Q: What does r2SCAN+rVV10, without spin-orbit coupling, over all directions give for AlAgTlOF$_5$ (space group Imma)?
A: The effective mass of electrons is 0.74 mₑ.

Task: estimate the r2SCAN+rVV10, with independent particles result for WHgS$_2$ (space group P-3m1).
Answer: k$_{film}$(193 nm) 2.04, film RI at 193 nm 2.11 and film thickness required to reach an optical density of 3 at 193 nm 51 nm

Task: estimate the Meep, on r2SCAN with the gap of HSE06 result for In$_2$BeTe$_4$ (space group I-4).
Answer: extinction ratio of the wire grid at 248 nm 42.5 dB and wire-grid polarizer transmittance at 248 nm 41 %

Task: estimate the anisotropic Eliashberg theory in r2SCAN result for BeZr$_2$Sc$_2$Y$_2$B$_{11}$ (space group P-6m2) (spin-orbit: if heavy).
Answer: anisotropic Migdal–Eliashberg critical temperature T$_c$ (r²SCAN, SOC-corrected where applicable) 3.5 K